rev-vdW-DF2 predicts that C₂H₅ adsorbed on Ru(0001) with an O precoverage of 9.8 nm⁻² (1.02 nm² cell) (remark: the layer rearranges into a higher form than its reference, and a lower one may exist) has a minimum bond length from adsorbed-species carbon to surface ruthenium of 2.19 Å, a minimum bond length from adsorbed-species hydrogen to surface ruthenium of 1.94 Å, a longest C–H bond in the adsorbed species of 1.17 Å and an intra-adsorbate C–C bond length of 1.52 Å.